Computed values

SrCuTeF in P4/nmm, (100)-oriented surface, top layer SrCuTeF, then SrCuTeF | r2SCAN | outward relaxation of surface Sr atoms relative to the slab center -0.23 Å | outward relaxation of surface Cu atoms relative to the slab center -0.57 Å | outward relaxation of surface Te atoms relative to the slab center 0.26 Å | outward relaxation of surface F atoms relative to the slab center -0.04 Å
LaCr<sub>4</sub>Al<sub>8</sub> in I4/mmm, (110)-oriented surface, top layer half a layer of LaCr<sub>2</sub>, then 2 Al | r2SCAN | outward relaxation of surface La atoms relative to the slab center -0.07 Å | outward relaxation of surface Cr atoms relative to the slab center -0.12 Å
Sr<sub>2</sub>ZnAsP in Cmc2<sub>1</sub>, (130)-oriented surface, top layer Sr, then Zn | r2SCAN+rVV10 | outward relaxation of surface Sr atoms relative to the slab center 0.10 Å
CrV<sub>2</sub>S<sub>4</sub> in C2/m, (110)-oriented surface, top layer S, then V | r2SCAN | outward relaxation of surface S atoms relative to the slab center 0.10 Å
LaCuSn in P6<sub>3</sub>/mmc, (10-12)-oriented surface, top layer CuSn, then 2 La | r2SCAN | outward relaxation of surface Cu atoms relative to the slab center -0.92 Å | outward relaxation of surface Sn atoms relative to the slab center -0.28 Å
CaFeGaO4 in Cmcm, (001) surface, ending in half a plane of CaO2 over FeGaO2, CaO2, FeGaO2, CaO2, FeGaO2, CaO2 and FeGaO2 | r2SCAN+U | outward relaxation of surface O atoms relative to the slab center -0.60 Å | outward relaxation of surface Ca atoms relative to the slab center -0.10 Å
Ba<sub>2</sub>TmInSe<sub>5</sub> in Cmc2<sub>1</sub>, (100)-oriented surface, top layer half a layer of Ba<sub>2</sub>TmInSe<sub>5</sub>, then Ba<sub>2</sub>TmInSe<sub>5</sub> | r2SCAN+rVV10 | outward relaxation of surface Ba atoms relative to the slab center -0.11 Å | outward relaxation of surface Tm atoms relative to the slab center -0.59 Å | outward relaxation of surface In atoms relative to the slab center -0.28 Å
rocksalt terbium nitride, (210)-oriented surface, top layer TbN, then TbN | r2SCAN | outward relaxation of surface Tb atoms relative to the slab center -0.11 Å | outward relaxation of surface N atoms relative to the slab center -0.19 Å
CeZn<sub>3</sub> in Pnma, (001)-oriented surface, top layer Ce, then Zn | r2SCAN | outward relaxation of surface Ce atoms relative to the slab center 0.03 Å
SrAu<sub>2</sub>O<sub>4</sub> in I4<sub>1</sub>/a, (101)-oriented surface, top layer half a layer of Au, then Sr | r2SCAN | outward relaxation of surface Au atoms relative to the slab center -0.38 Å
Tm<sub>6</sub>Ni<sub>2</sub>Ga in Immm, (100)-oriented surface, top layer Tm, then Tm and Tm<sub>2</sub>Ni<sub>2</sub>Ga | r2SCAN | outward relaxation of surface Tm atoms relative to the slab center -0.42 Å
Mg<sub>5</sub>CdO<sub>6</sub> in C2/m, (10-1)-oriented surface, top layer O, then Mg<sub>5</sub>CdO<sub>4</sub> | r2SCAN | outward relaxation of surface O atoms relative to the slab center 0.00 Å
Ba<sub>2</sub>RhN<sub>2</sub> in I4/mmm, (101)-oriented surface, top layer Ba, then N | r2SCAN | outward relaxation of surface Ba atoms relative to the slab center -0.24 Å
Ba<sub>3</sub>Al<sub>2</sub>Sn<sub>2</sub> in Immm, (013)-oriented surface, top layer half a layer of Ba, then Sn | r2SCAN | outward relaxation of surface Ba atoms relative to the slab center -0.28 Å
Y2Cu2O5 in Pnma, (001) surface, ending in CuO2 over Y2CuO3 | r2SCAN | outward relaxation of surface O atoms relative to the slab center -0.16 Å | outward relaxation of surface Cu atoms relative to the slab center -0.38 Å
Heusler Ni<sub>2</sub>ZrIn, (100)-oriented surface, top layer half a layer of Ni, then ZrIn | r2SCAN | outward relaxation of surface Ni atoms relative to the slab center -0.28 Å
ZnSiO3 in Ibam, (100) surface, ending in half a plane of Zn over 2 O | r2SCAN | outward relaxation of surface Zn atoms relative to the slab center -0.99 Å
Cu2HgSnS4 in I-42m, (001) surface, ending in half a plane of Cu over 2 S | r2SCAN | outward relaxation of surface Cu atoms relative to the slab center -1.07 Å
Ca<sub>3</sub>Ir<sub>3</sub>Zn in Cmcm, (001)-oriented surface, top layer half a layer of Zn, then Ir | r2SCAN | outward relaxation of surface Zn atoms relative to the slab center -0.17 Å
AlPO4·2H2O in P21/c, (001) surface, ending in half a plane of H over O | r2SCAN | outward relaxation of surface H atoms relative to the slab center -0.08 Å
MnSe<sub>2</sub>O<sub>5</sub> in C2/c, (11-1)-oriented surface, top layer O, then Se | r2SCAN+U | outward relaxation of surface O atoms relative to the slab center -0.10 Å
C<sub>20</sub>H<sub>12</sub>FeN<sub>8</sub>Pd in P-1, (-111)-oriented surface, top layer H, then H (out of CH), half a layer of N, half a layer of C, C, half a layer of N, C (out of CH), CH<sub>2</sub> and C | r2SCAN+rVV10 | outward relaxation of surface H atoms relative to the slab center -0.08 Å
NbCo<sub>2</sub>B in P2<sub>1</sub>/c, (010)-oriented surface, top layer 2 Co, then NbB | r2SCAN | outward relaxation of surface Co atoms relative to the slab center -0.09 Å
NdCuIn in P-62m, (10-10) surface, ending in Nd over Cu | r2SCAN | outward relaxation of surface Nd atoms relative to the slab center -0.18 Å